Simulation summary

HSE gives a C interstitial in m-HfO2 (charge +3, spin 1/2, about C1 symmetry, nucleus: O with 4 Hf at 2.10 to 2.26 Å, 3.01 Å from the atom with the most spin) (remark: this charge is never the stable one) a spin-up minus spin-down p occupation in the atom's PAW sphere of 0.012 electrons.